## Sn7Ge4Si (No. 156), Si_Ge^{×} defect (site 1 of 4), 36-atom cell
HSE06 results
DOS near E_F (about ±0.4 eV): 0.067 states/eV per atom

## CrCu3Se4 (No. 215)
LDA results
DOS near E_F (about ±0.4 eV): 0.344 states/eV per atom
spin polarization near the Fermi level: 87.39 %
maximum local spin moment: 1.547 Bohr magnetons

## NbWGe2Si2 (P4mm), neutral Nb vacancy, 24-atom cell
PBEsol results
DOS near E_F (about ±0.4 eV): 0.368 states/eV per atom

## ScHf5Si4 (No. 83), V_Hf^{×} defect (6-fold site), 40-atom cell
r²SCAN+SOC results
DOS near E_F (about ±0.4 eV): 0.663 states/eV per atom

## Ba6NO3F2 (No. 12)
PBEsol results
DOS near E_F (about ±0.4 eV): 0.192 states/eV per atom
isotropic shear modulus μ (Hill approximation): 31.32 GPa
Young's modulus (Voigt–Reuss–Hill average): 80.75 GPa
Voigt-Reuss-Hill Poisson ratio ν_VRH: 0.289
polycrystalline P-wave velocity: 4.170 km/s
polycrystalline shear wave velocity: 2.271 km/s

## La2CuAl3 (P63/mmc), neutral Al vacancy, 36-atom cell
SG4 results
DOS near E_F (about ±0.4 eV): 0.624 states/eV per atom

## HfZrTaS6, Br_S defect (next to 1 Hf and 2 Zr) in a sheet, 1 in 18
r²SCAN+rVV10 results
remark: doubtful: the cells may differ in a second way, such as a distortion that only some of them made, so their differences needn't come from the stated change
DOS near E_F (about ±0.4 eV): 0.356 states/eV per atom

## La2Zn2AlIn (No. 8)
WC results
DOS near E_F (about ±0.4 eV): 0.633 states/eV per atom

## La6PSb5 (No. 12)
AM05 results
DOS near E_F (about ±0.4 eV): 0.221 states/eV per atom

## RhCoNi4Al6 (No. 25), Au_Ni defect (site 4 of 4), 1 in 8
HSE06 results
DOS near E_F (about ±0.4 eV): 0.227 states/eV per atom
spin polarization near the Fermi level: -1.02 %
M_tot per cell: 5.461 Bohr magnetons
maximum local spin moment: 1.551 Bohr magnetons

## Mg3Y3PdCuAl (No. 143)
HSE06 results
DOS near E_F (about ±0.4 eV): 0.603 states/eV per atom

## MgPt2Ga (P4/mmm), neutral Pt vacancy, 32-atom cell
HLE17 results
DOS near E_F (about ±0.4 eV): 0.320 states/eV per atom

## ScHf2Rh4Zn (No. 166), Hg_Zn defect, 1 in 4
r2SCAN results
DOS near E_F (about ±0.4 eV): 0.525 states/eV per atom

## Ca2Zn4In3Ga (No. 115), Ga_In^{×} defect (5-fold site), 30-atom cell
r²SCAN+D3(BJ)-ATM results
DOS near E_F (about ±0.4 eV): 0.340 states/eV per atom

## Zr5Sn4 (P63/mcm)
PBEsol results
DOS near E_F (about ±0.4 eV): 0.595 states/eV per atom

## La2Pd4Al3Si (No. 115), V_Pd^{×} defect (site 1 of 3), 30-atom cell
r2SCAN results
DOS near E_F (about ±0.4 eV): 0.548 states/eV per atom

## Sr2CuO3 (Immm), H substituting for O (next to 1 Cu), 1 in 15
r2SCAN results
DOS near E_F (about ±0.4 eV): 0.172 states/eV per atom

## Hf2Mn3Fe (R-3m), Ni substituting for Mn, 1 in 12
r2SCAN results
remark: doubtful
DOS near E_F (about ±0.4 eV): 0.744 states/eV per atom
spin polarization near the Fermi level: -4.51 %
M_tot per cell: 25.81 Bohr magnetons
maximum local spin moment: 2.916 Bohr magnetons

## MgMnIn4Se8 (No. 160)
r²SCAN+rVV10 results
remark: not the ground state
DOS near E_F (about ±0.4 eV): 0.100 states/eV per atom
spin polarization near the Fermi level: 92.80 %
maximum local spin moment: 4.500 Bohr magnetons

## ScZr3Co8 (No. 160), Lu_Sc defect, 1 in 4
PBEsol results
DOS near E_F (about ±0.4 eV): 1.246 states/eV per atom

## TiNbAlN (P-6m2), neutral Nb-on-Al antisite (next to 6 Al and 6 Ti), 32-atom cell
PBEsol results
DOS near E_F (about ±0.4 eV): 0.508 states/eV per atom

## Ca2Zn3Ga4Sn (P-4m2), neutral C interstitial, 30-atom cell
EV93 results
DOS near E_F (about ±0.4 eV): 0.284 states/eV per atom

## Ca3PdAl3Ge2 (No. 189)
r2SCAN results
DOS near E_F (about ±0.4 eV): 0.379 states/eV per atom
isotropic shear modulus μ (Hill approximation): 51.22 GPa
Young's modulus (Voigt–Reuss–Hill average): 123.9 GPa
C11: 122.1 GPa
C12: 35.71 GPa
C13: 47.28 GPa

## Ba15YAu4Ga4 (I4mm)
r2SCAN results
DOS near E_F (about ±0.4 eV): 0.902 states/eV per atom

## MoGeO4 (No. 109), V_Mo^{×} defect, 24-atom cell
PBEsol results
DOS near E_F (about ±0.4 eV): 0.146 states/eV per atom
spin polarization near the Fermi level: 20.64 %
M_tot per cell: 1.514 Bohr magnetons
maximum local spin moment: 0.461 Bohr magnetons

## 1T-PdSe2, Ni_Pd defect, 1 in 9
r2SCAN results
DOS near E_F (about ±0.4 eV): 0.383 states/eV per atom

## Ti2MoRu (P4/mmm), neutral C interstitial, 32-atom cell
r²SCAN+D3(BJ)-ATM+SOC results
DOS near E_F (about ±0.4 eV): 0.718 states/eV per atom

## VMoC (No. 156)
vdW-DF-cx results
DOS near E_F (about ±0.4 eV): 0.512 states/eV per atom

## Ti2Pt2SSe7 (No. 156), Te_Se defect (site 6 of 7), 1 in 21
r²SCAN+SOC results
DOS near E_F (about ±0.4 eV): 0.308 states/eV per atom

## CdPbS2 (No. 123)
HSE06 results
DOS near E_F (about ±0.4 eV): 0.076 states/eV per atom

## WMoGeSi3 (No. 99)
LDA results
DOS near E_F (about ±0.4 eV): 0.161 states/eV per atom

## PdCuAsO (P4/nmm), neutral Pd vacancy, 32-atom cell
PBEsol results
DOS near E_F (about ±0.4 eV): 0.431 states/eV per atom